First-principles data

NaEr(SO4)2 (#11); r²SCAN (remark: without LO-TO splitting); top optical phonon 1290 cm-1
SrMn2P2 (I4/mmm), at 600 K; r²SCAN; lattice thermal conductivity 2.4 W/(m K); isotopically pure lattice thermal conductivity 2.4 W/(m K); lattice thermal conductivity in 100 nm grains 2.0 W/(m K); lattice thermal diffusivity 1.2 mm²/s; isochoric heat capacity 2.05 MJ/(m³ K); heat capacity weighted anharmonic linewidth percent of frequency 2.9
AgMg2AlSe4 (I-42m); r²SCAN and r²SCAN+rVV10 (remark: signs depend on the cell's orientation); ions' part of the Pockels coefficient (r63) 0.22 pm/V; ions' part of the Pockels coefficient (r41) 0.10 pm/V
Sr2TmSbO6 (P21/c); r²SCAN (remark: without LO-TO splitting); top optical phonon 759 cm-1